Calculated properties

| formula | symmetry | case | method | result | expt. |
|---|---|---|---|---|---|
| Ti2CN | P4/mmm | B substituting for C, 1 in 8 | GGA-PBEsol | lattice constant a 3.011 Å; c-axis length 4.255 Å; average distance from the dopant site to its 6 nearest neighbors 2.156 Å; relative variation of the volume per atom 0.653 % | - |
| 6H-zinc sulfide | - | - | LDA | lattice constant a 3.734 Å; c-axis length 18.33 Å | a = 3.82, c = 18.71 Å (6H) |